Computed values

A (100) slab of Cu3Ti (space group No. 59) (film thickness 4.3 Å) was studied in r2SCAN+D3(BJ), where its work function equals 4.27 eV.
Within SevenNet-0 (machine-learned potential), La4Cu2O (space group I4/mmm) (remark: doubtful: it relaxed to a cell whose proportions differ from the given one's by over 8%) is found to have a bulk modulus of 54 GPa.